Simulation summary

With r²SCAN+rVV10, we obtain for lithium-doped tetragonal ZrO₂ (space group P42/nmc) with Li on 6.25% of its cation sites and compensating vacancies on 4.69% of its O sites (zero external stress, random alloy modelled by one Zr₃₀Li₂O₆₁ SQS) a mean atomic charge of Li from Bader analysis of 0.91 e, a mean atomic charge of Zr from Bader analysis of 2.69 e and a mean atomic charge of O from Bader analysis of -1.35 e.